Calculated properties

Task: estimate the transition-state theory on optB88-vdW//r2SCAN+rVV10 result for the reaction O-H* + Hf(NMe2)4 → O-Hf(NMe2)3* + HNMe2 (Hf(NMe2)4 = tetrakis(dimethylamido)hafnium) at a full inhibitor layer of (dimethylamino)dimethyl(3,3,3-trifluoropropyl)silane (bound by SiMe2(C2H4CF3)(NMe2) + H* → SiC5H10F3* + C2H7N; 1.7 per nm²) on amorphous HfO2 with 6.7 OH/nm² (1.19 nm² cell, gas at 10 Pa) (remark: not checked against measurements; a surface atom is drawn up, over an unknown barrier; from a constrained structure, not a true saddle; one patch of a glass that a learned potential made; the top may be a constrained point on the way into the layer; with estimated vibrations).
Answer: Arrhenius activation energy of the surface reaction starting from the adsorbed state at 250 °C 0.92 eV, log k (base 10, k in s⁻¹) for the surface reaction from the adsorbed state at 250 °C 0.4, log kb (base 10, backward reaction, s⁻¹) at 250 °C 7.2 and log10 of the reaction probability per impingement at T = 250 °C -9.7